Calculated properties

Calculations on the monoclinic Al1 Fe6 Ga2 (100) surface [C2/m, No. 12] (3.9 Å thick film) with r2SCAN+rVV10 (remark: doubtful: the cells may differ in a second way, such as a distortion that only some of them made, so their differences needn't come from the stated change) yield a work function of 3.96 eV.
Calculations on a thin (11-20)-oriented layer of Au1 Ga1 Zr1 (with a thickness of about 9 Å) with hybrid DFT (HSE06) yield a work function of 4.55 eV.
With DFT (PBEsol), we obtain for a thin (010)-oriented layer of Al1 Zn1 Zr2 (thickness: approx. 8 Å, indexing: ordered cell, substitution: Sn for outermost Al) a work function of 3.49 eV.
With HISS+SOC, we obtain for a (010) film of IrRh2In3 (about 13 Å thick ({110} on the underlying cubic axes), with Tl for the outermost In) a work function of 4.67 eV.
With DFT (r2SCAN), we obtain for the rhombohedral Co4 Ga3 Zn1 (11-20) surface [R-3m, No. 166] (4.0 Å thick film) (remark: doubtful: the cells may be in different spin or electronic states, so their differences needn't come from the stated change) a work function of 4.57 eV.
Calculations on the monoclinic Ca2 Cu2 Ga1 (100) surface [C2/c, No. 15] (13.7 Å thick film) with hybrid DFT (HSE06) yield a work function of 2.48 eV.
With DFT (r2SCAN), we obtain for the tetragonal Cu1 Ga2 La1 Zn1 (100) surface [I-4m2, No. 119] (4.3 Å thick film) a work function of 3.94 eV.
Calculations on the (100) surface of AgCuHgSiS4 [I-4] (13.8 Å film) with DFT (r2SCAN) yield a work function of 5.74 eV.
With DFT-LDA, we obtain for a two-dimensional crystal of monoclinic Hf2 S3 Ta1 Te3 [Cm, No. 8] (2 monolayers) (remark: doubtful) a work function of 4.92 eV.
With DFT (r2SCAN), we obtain for the rhombohedral C1 S1 V2 (11-20) surface [R-3m, No. 166] (9.1 Å thick film) a work function of 4.29 eV.
With DFT (r2SCAN), we obtain for the trigonal C1 Sc2 (10-10) surface [P-3m1, No. 164] (8.5 Å thick film) a work function of 2.81 eV.
Calculations on the tetragonal C4 Mo1 Ti4 (001) surface [I4/m, No. 87] (4.3 Å thick film) with r2SCAN+SOC yield a work function of 3.77 eV.
With DFT (PBEsol), we obtain for the monoclinic ordered GaAs0.5Sb0.5 (001) surface [P21, No. 4] (10.9 Å thick film) a work function of 3.97 eV.
Calculations on the tetragonal C2 Ca1 Co1 Fe1 (100) surface [I-4m2, No. 119] (8.5 Å thick film) with DFT-LDA yield a work function of 4.11 eV.
Calculations on the orthorhombic Hf2 Mo1 N2 Ti1 (010) surface [Amm2, No. 38] (14.9 Å thick film) with DFT (r2SCAN) yield a work function of 3.77 eV.
Calculations on the monoclinic Mg5 O6 V1 (010) surface [C2/m, No. 12] (13.4 Å thick film) with DFT (r2SCAN) yield a work function of 3.29 eV.
With DFT-LDA, we obtain for the tetragonal Co1 Si2 Ti2 (100) surface [P4/mbm, No. 127] (11.8 Å thick film) a work function of 3.99 eV.
With r2SCAN+SOC, we obtain for the tetragonal Al5 Ir4 Ti1 (110) surface [P4/mmm, No. 123] (8.3 Å thick film) a work function of 4.86 eV.
Calculations on the (010) surface of YNiAl3 [Pnma] (4.0 Å film) with DFT-LDA yield a work function of 3.90 eV.
With OFR2, we obtain for the (001) surface of Rh2Pt5 [C2/m] (12.2 Å film) a work function of 5.24 eV.
With DFT (PBEsol), we obtain for the monoclinic Ag1 Ba2 Cu1 (010) surface [P21/m, No. 11] (9.3 Å thick film) a work function of 2.60 eV.
Calculations on the orthorhombic Au1 In1 Sr1 (100) surface [Pnma, No. 62] (3.8 Å thick film) with hybrid DFT (HSE06) yield a work function of 3.33 eV.
Calculations on the (010) surface of Au2Al [Cmc21] (13.3 Å film) with BEEF-vdW yield a work function of 4.89 eV.
With HISS, we obtain for the tetragonal Fe2 Mn1 Ni1 (100) surface [I4/mmm, No. 139] (5.2 Å thick film) (remark: doubtful) a work function of 4.09 eV.
Calculations on the (10-10) surface of Sc2ZrO [P63/mmc] (10.9 Å film) with DFT (PBEsol) yield a work function of 3.07 eV.
With hybrid DFT (HSE06), we obtain for the (11-20) surface of Mg2CuAl [P63/mmc] (10.9 Å film) a work function of 4.07 eV.
Calculations on the hexagonal Mg1 Sr1 Zn1 (11-20) surface [P-6m2, No. 187] (12.0 Å thick film) with hybrid DFT (HSE06) yield a work function of 3.00 eV.
Calculations on the tetragonal Ru2 Ta1 (001) surface [I41/amd, No. 141] (12.0 Å thick film) with DFT (PBEsol) yield a work function of 4.91 eV.
With DFT (r2SCAN), we obtain for the (110) surface of TiFeCoGa [F-43m] (4.1 Å film) (remark: doubtful) a work function of 4.19 eV.
Calculations on the hexagonal Co6 Hf1 Si6 (10-11) surface [P6/mmm, No. 191] (7.3 Å thick film) with DFT (PBEsol) yield a work function of 5.06 eV.
With DFT (r2SCAN), we obtain for the orthorhombic Cu1 Ir2 Si3 Sr2 (010) surface [Amm2, No. 38] (4.2 Å thick film) a work function of 3.10 eV.
Calculations on the rhombohedral Au1 In1 Pd1 (11-20) surface [R-3m, No. 166] (6.6 Å thick film) with MS-B86bl yield a work function of 4.38 eV.